[transition-state theory on optB88-vdW//r2SCAN+rVV10 (no better than guessing on published processes)] clean W(110) vs. a-Si3N4 bearing 4.3 NH2/nm² and 4.3 NH/nm², initial uptake of tetrakis(ethylmethylamido)hafnium after the inhibitor (dimethylamino)trimethylsilane (100 Pa; a full layer wherever it stays), precursor at 10 Pa (remark: r2SCAN+rVV10 missed its lab check on sticking probabilities; first steps on ideal surfaces, not a film's selectivity; one patch of a glass that a learned potential made; the slab has a lower form; this approach missed its lab check on selectivity; uptake on W(110) may be too high): log10[uptake rate on W(110) / uptake rate on Si3N4] at 150 °C = -14.3, log10[uptake rate on W(110) / uptake rate on Si3N4] at 250 °C = -13.5, log10[uptake rate on W(110) / uptake rate on Si3N4] at 350 °C = -11.9